When Ta2Ti3WMo10 [Pmmm] is calculated with MACE-MPA-0 (machine-learned potential), the E_form is -0.1 eV per atom.